Calculated properties

1. CaPbSe4Sr2 (P2/m, No. 10): HSE06 volume 29.4 Å^3/atom
2. Mo4SSeTe14W4 (P1, No. 1): r²SCAN+rVV10 volume 25.1 Å^3/atom